Computed values

According to revTPSS, Ge5S4Se (I4/mmm) (remark: doubtful: it includes the strain energy of another functional's geometry) has a formation energy of -0.23 eV/atom.

At the GLLB-SC level, CdTeMoO6 (P-421m) (-4.5% biaxial strain in the (001) plane, other dimensions held) shows a hole mass (harmonic mean over directions) of 3.212 m_e.